Computed values

DFT-r2SCAN gives RbLaSnBr$_{6}$ (P312, trigonal) (-1% (11-20) biaxial strain) a theoretical band gap of 3.4 eV.

TPSS predicts that Si-III has a theoretical band gap of 0.0 eV. Experimentally, Si (Ia-3) has a band gap of 0.03 eV (BC8, direct).

DFT (LDA) predicts that Fe$_{2}$CoPd (C2/m, monoclinic) has a theoretical band gap of 0.0 eV.

DFT-r2SCAN gives MgZn$_{2}$Sc$_{2}$O$_{6}$ (R3m, rhombohedral) (at the lattice parameters of MgZn$_{2}$In$_{2}$O$_{6}$) a theoretical band gap of 2.9 eV.

DFT-HSE06 gives In2GaAlAs3P (Cm) (-2% biaxial strain in the (001) plane) a theoretical band gap of 1.3 eV.

DFT (LDA) predicts that MnRh$_{2}$Al$_{3}$ (P4/mmm, tetragonal) (+2% (110) biaxial strain) has a theoretical band gap of 0.0 eV.

GW (G₀W₀@HSE06) gives K$_{2}$GaH$_{5}$ (P4/mmm, tetragonal) (at the lattice parameters of K$_{2}$AlH$_{5}$) a theoretical band gap of 3.5 eV.

DD-RSH-CAM gives CsK2As (Fm-3m) a theoretical band gap of 1.6 eV.

HISS predicts that delafossite YCuO2 (R-3m) (+1% uniaxial strain along [11-20]) has a theoretical band gap of 4.5 eV. Experiment gives unstrained YCuO2 (phase not stated) an optical gap of 3.5 eV.

HISS predicts that Nb$_{2}$ZrTiS$_{4}$Se$_{4}$ (C2/m, monoclinic) has a theoretical band gap of 0.0 eV.

DFT-HSE06 gives In$_{4}$GaP$_{4}$Sb (Imm2, orthorhombic) (external pressure of 1.5 GPa) a theoretical band gap of 0.9 eV.

DFT-HSE06 gives Cu2CdSnTeS3 (Cm) a theoretical band gap of 0.9 eV.